Simulation summary

Calculations on Cr on Si's site in β-Si3N4 in P63/m (neutral, 2 unpaired electrons, 1e20 defects/cm³, averaged over directions) with PBEsol (partly with r²SCAN force constants) + T-matrix and Boltzmann transport (remark: the same calculation in r2SCAN missed its lab check; leaves out scattering by the defect's spin or reorientation; this method makes the pure crystal's conductivity far too high) yield a κL at 200 K of 125 W m⁻¹ K⁻¹, a κL at 400 K of 66.7 W m⁻¹ K⁻¹ and a κL at 600 K of 46.4 W m⁻¹ K⁻¹.